First-principles data

GeVF8 in Pmna, temperature: 300 | r²SCAN+U+rVV10 (remark: without scattering by spins) | largest principal value of the r2SCAN+U+vdW lattice thermal conductivity tensor at 300 K 8.1 W/(m·K) | r2SCAN+U BTE mean phonon thermal conductivity at 300 K neglecting phonon-isotope scattering 4.86 W/(m·K) | lattice thermal conductivity along the a axis at 300 K from the Boltzmann transport equation with r2SCAN+U 8.06 W/(m·K) | r2SCAN+U phonon thermal conductivity in the b direction at 300 K from the Boltzmann transport equation 0.98 W/(m·K) | c-axis lattice thermal conductivity at 300 K from the Boltzmann transport equation with r2SCAN+U 5.50 W/(m·K)
Co7Si6O12Cl14 in P-3, temperature: 300 | r²SCAN+U+rVV10 (remark: without scattering by spins) | largest principal value of the r2SCAN+U+vdW lattice thermal conductivity tensor at 300 K 14.3 W/(m·K) | r2SCAN+U BTE mean phonon thermal conductivity at 300 K neglecting phonon-isotope scattering 9.91 W/(m·K) | lattice thermal conductivity along the a axis at 300 K from the Boltzmann transport equation with r2SCAN+U 14.33 W/(m·K) | r2SCAN+U phonon thermal conductivity in the b direction at 300 K from the Boltzmann transport equation 14.33 W/(m·K) | c-axis lattice thermal conductivity at 300 K from the Boltzmann transport equation with r2SCAN+U 0.60 W/(m·K)